First-principles data

Formula & Space group & System & Method & Result \\
\hline
Nd4NiMn3O12 & P-1 & - & r2SCAN+U & elastic shear modulus 77 GPa; modulus of elasticity 202 GPa \\
ordered Ba0.5Ca0.5ZrO3 & I4mm & - & r2SCAN & enthalpy of formation -3.5 eV per atom \\
Ga$_{3}$Y(10$\bar{1}$0) slab & P6$_{3}$/mmc & - & r2SCAN+rVV10 & electron work function 3.3 eV \\
Sc3TaN4 & Cmmm & - & r2SCAN+rVV10 & density ρ 7.05 g/cm3; energy above the convex hull of competing phases 35 meV atom⁻¹; E$_{coh}$ per atom 7.08 eV per atom; density of states at the Fermi level 0.21 per eV per atom \\
Hf6CN & P-31c & (0001) surface & r2SCAN & surface energy per unit area 2.3 J m-2 \\
PdMgLiSb(110) slab & F$\bar{4}$3m & - & r2SCAN+rVV10 & surface energy per unit area 0.7 J m-2 \\
K2TiTeO6 & R3, rhombohedral & - & HSE06 & magnetic moment per atom 0.0 μB per atom \\
Bi$_{2}$TeO$_{6}$ & Cmce & - & HSE06 & calculated E$_{gap}$ 2.9 eV \\